Computed values

Formula, Case, Theory, Remark, IR band intensity per simulation cell (electric field along the surface normal) [km/mol]
"SiO2(101) (α-cristobalite, 4.9 single silanols/nm²)", "band of the bend of OH bonded to Si (mixed with the Si-O stretch of OH bonded to Si; the higher in wavenumber of 2 such; one mode per cell) at the reacting site after the step O-HfCl3* + HCOOH → O-HfCl2(O2CH)* + HCl (earlier: HfCl4 binds at O-H and loses Cl as HCl), computational cell 1.6 nm² in area", GGA-PBEsol, not checked against measurements; another conformer than in r2SCAN+rVV10; the product may have lower forms, 19